Computed values

Crystal, Symmetry, System, Functional, Remark, Result
zinc-blende CdS, F-43m, Te on S's site, r2SCAN, -, nearest-neighbor Te-Cd distance (charge state +1) 2.80 angstrom; off-center displacement of Te (charge state +1) 0.04 angstrom
"Ti-doped Ge (Fd-3m, 3.12 at.% substitutional Ti, 1.4×10²¹ cm⁻³)", -, "periodic array of neutral dopants, at the undoped r2SCAN lattice, no spin-orbit coupling, conduction band edge taken at L", r2SCAN, not checked against measurements, center of gravity of the titanium d level in the conduction band referenced to the valence band maximum 1.16 eV; E_bottom(Ti d level in CB) − EV 0.57 eV; energy above the valence band edge of the top of the Ti d level in the conduction band 2.89 eV; filling factor of the Ti d level inside the conduction band (CB) 0.0 %; projection of the conduction-band Ti d level onto the Ti atom 60 %
monoclinic HfO2, No. 14, "Mg_Hf–Sn_Hf pair, in its lowest form at each charge", HSE06, the pair may not be bound; its two charges lie on unlike sites or axes; not checked against measurements, "CTL (-2/-4) referenced to the valence band edge, cell volume changed hydrostatically by -1.5% 4.965 eV; CTL (-2/-4) referenced to the valence band edge, cell volume changed hydrostatically by +1.5% 4.655 eV; defect level E(-2/-4) − Ev, (001) biaxial strain of -2% 5.150 eV; defect level E(-2/-4) − Ev, (001) biaxial strain of +2% 4.475 eV; Fermi level above EV at which the stable charge state changes between -2 and -4, at -1% strain under uniaxial stress along [100] 4.890 eV; Fermi level above EV at which the stable charge state changes between -2 and -4, at +1% strain under uniaxial stress along [100] 4.713 eV"
Ni(C2H5)Cl* → Ni(C2H4)Cl* + H* on the Al-terminated Ni2Al3(10-11) surface, -, -, harmonic transition-state theory on optB88-vdW//rev-vdW-DF2, "the same calculation in rev-vdW-DF2 missed its lab check on barriers; a bond is so stretched that an adsorbate may be little more than its pieces; the barrier may be too low, as DFT didn't follow the whole path", log10 of the reverse reaction rate per site in s⁻¹ at unit coverages and 300 °C 7.6
amorphous In-Ga-Zn-O (In:Ga:Zn = 3:1:1), -, "O atom (of a hydroxyl; neighbours Zn at 2.00 Å (which has 4 O), In at 2.24 Å (5 O), In at 2.52 Å (5 O); H at 0.992 Å; 0.99 Å from the defect) at an O vacancy holding two H (charge +2; as one H on metal and a hydroxyl; the missing O was bonded to 3 In and 1 Zn; nearest metals In at 2.1 Å, In at 2.2 Å, Zn at 2.7 Å, In at 2.7 Å and Zn at 2.9 Å)", r2SCAN, such values missed their lab check; a learned potential made the glass, electric quadrupole coupling constant C_Q of the O-17 nucleus -3.57 MHz; asymmetry parameter η of the electric field gradient tensor 0.49
the reaction N2O* → N2* + O* on Mo(110) precovered with 2.3 (EtCp) per nm², -, 1.75 nm² cell, rev-vdW-DF2, not checked against measurements; an adsorbed state may be short-lived; it may split as it lands, "energy change of the surface reaction, each species adsorbed on its own -2.74 eV"
a-In-Ga-O (cation ratio In:Ga = 3:1), -, "O atom (bonded to 2 In and 1 Ga; 3.42 Å from the defect) at interstitial H (charge +1; as a hydroxyl; nearest metals In at 2.5 Å, In at 2.7 Å, In at 2.9 Å, In at 3.0 Å and In at 3.1 Å)", r2SCAN, such values missed their lab check; a learned potential made the glass, electric quadrupole coupling constant C_Q of the O-17 nucleus 4.40 MHz; asymmetry parameter η of the electric field gradient tensor 0.36
amorphous In-Ga-Zn-O (In:Ga:Zn = 1:2:1), -, "O atom (bonded to 1 In and 2 Ga; 2.71 Å from the defect) at an O vacancy (charge +2; the missing O was bonded to 2 In, 1 Ga and 1 Zn; nearest metals In at 2.3 Å, In at 2.5 Å, Ga at 2.5 Å, Zn at 2.5 Å and In at 3.3 Å)", HSE06 on r²SCAN geometries, such values missed their lab check; a learned potential made the glass, electric quadrupole coupling constant C_Q of the O-17 nucleus 6.00 MHz
gaseous SnF4(NH3), -, name: amminetetrafluorotin, G0W0@ωB97X-D3(BJ)//ωB97X-D3(BJ), -, "vertical ionization energy from occupied level 1 (counted from the HOMO, degenerate levels as one) 13.9 eV"
hexagonal GaN, -, "Sn_Ga–H_i pair, net spin 1 μB at charge +1 and 0 μB at charge 0, in a metastable form at charge 0", HISS, one charge is never the lowest (negative U); such values missed their lab check, full width at half maximum of the emission band at 0 K for hole capture at charge 0 0.46 eV
added chlorine atom in amorphous W36Si14N50, -, "in one cell, at the most stable site, with nearby atoms W 2.54, W 2.75, N 2.77, N 2.85, W 3.18 Å away, without zero-point energy", RPBE on rescaled r²SCAN geometries, "not checked against measurements; a site's energy may be too low, if the glass itself settled; a learned potential made the glass", dissolution energy per atom from gaseous Cl2 at the most stable site -0.74 eV
gaseous Zn(NHtBu)2, -, name: bis(tert-butylamido)zinc, binary-encounter-Bethe (BEB) theory on G0W0 levels//ωB97X-D3(BJ), not checked against measurements, Maxwellian electron-impact ionization rate coefficient at Te = 2 eV 9.3e-16 m³/s; Maxwellian electron-impact ionization rate coefficient at Te = 3 eV 6.7e-15 m³/s; Maxwellian electron-impact ionization rate coefficient at Te = 5 eV 4.1e-14 m³/s; Maxwellian electron-impact ionization rate coefficient at Te = 10 eV 2.1e-13 m³/s